r2SCAN+U run on Cs2NpO4 (I4/mmm) finished: number of electrons in occupied 5p states per Cs atom = 5.9, occupied Cs 5p band centre relative to the VBM = -7.29 eV, number of electrons in occupied 6d states per Np atom = 1.7, occupied Np 6d band centre relative to the VBM = -3.13 eV, number of electrons in occupied 5f states per Np atom = 3.6, occupied Np 5f band centre relative to the VBM = -1.47 eV
r²SCAN run on BaLa₈Co₄ (I4/m, no. 87) finished: number of electrons in occupied 5p states per Ba atom = 5.9, occupied Ba 5p band center relative to the Fermi level = -14.48 eV, number of electrons in occupied 5d states per La atom = 2.3, occupied La 5d band center relative to the Fermi level = -1.60 eV, number of electrons in occupied 4f states per La atom = 0.2, occupied La 4f band center relative to the Fermi level = -1.42 eV
r²SCAN run on Cu7Zn2Ga2 (Imm2) finished: number of electrons in occupied 3d states per Cu atom = 9.8, occupied Cu 3d band center relative to the Fermi level = -3.36 eV, number of electrons in occupied 3d states per Zn atom = 10, occupied Zn 3d band center relative to the Fermi level = -7.76 eV, number of electrons in occupied 4s states per Ga atom = 1.4, occupied Ga 4s band center relative to the Fermi level = -7.28 eV
r2SCAN+rVV10 run on Tl₃Er₂SbS₆ (C2/m, no. 12) finished: number of electrons in occupied 6s states per Tl atom = 1.9, occupied Tl 6s band centre relative to the VBM = -4.62 eV, number of electrons in occupied 6p states per Tl atom = 0.9, number of electrons in occupied 5d states per Er atom = 1.8, number of electrons in occupied 5s states per Sb atom = 1.9, occupied Sb 5s band centre relative to the VBM = -7.93 eV
r²SCAN run on Sc6Sn5 (Ibam) finished: number of electrons in occupied 3d states per Sc atom = 1.8, occupied Sc 3d band center relative to the Fermi level = -1.45 eV, number of electrons in occupied 5s states per Sn atom = 1.4, occupied Sn 5s band center relative to the Fermi level = -7.40 eV, number of electrons in occupied 5p states per Sn atom = 3.2, occupied Sn 5p band center relative to the Fermi level = -2.20 eV
r²SCAN run on Ca₃Ag₂Au (Cmmm, no. 65) finished: number of electrons in occupied 4d states per Ag atom = 9.9, occupied Ag 4d band center relative to the Fermi level = -5.06 eV, number of electrons in occupied 5d states per Au atom = 9.8, occupied Au 5d band center relative to the Fermi level = -4.72 eV
r2SCAN+rVV10 run on C₁₂H₉Cl₂N₃O₄ (P1̄, no. 2) finished: number of electrons in occupied 2p states per N atom = 3.9, occupied N 2p band centre relative to the VBM = -5.05 eV, number of electrons in occupied 3p states per Cl atom = 5.0, occupied Cl 3p band centre relative to the VBM = -3.23 eV
r²SCAN run on Na₅SrCl₇ (Cmcm, no. 63) finished: number of electrons in occupied 3p states per Cl atom = 5.8, occupied Cl 3p band centre relative to the VBM = -0.95 eV